Simulation summary

Within r2SCAN+SOC, a neutral Au-on-La antisite (next to 7 Pt) in La4Pt3Au (space group Pmm2) (32-atom cell, from the pure elements) (remark: doubtful: it includes the strain energy of another functional's geometry) is found to have a formation enthalpy of 1.96 eV.

Within r2SCAN+SOC, a neutral Sr vacancy (14-fold site) in Sr5Al6 (space group P-6m2) (33-atom cell, Al-rich) (remark: doubtful: it includes the strain energy of another functional's geometry) is found to have a formation enthalpy of 1.04 eV.

Within vdW-DF-C09, V_Ta⁰ in SrTa₃O₆ (strontium tantalum oxide) (space group R3m) (50-atom cell, μi = μi(pure element)) (remark: doubtful: it includes the strain energy of another functional's geometry) is found to have a formation enthalpy of 0.37 eV.

Within HSE06, a neutral Mg-on-Ga antisite in MgGa2SnO6 (space group P-3m1) (40-atom cell, from the pure elements) (remark: doubtful: it includes the strain energy of another functional's geometry) is found to have a formation enthalpy of 1.00 eV.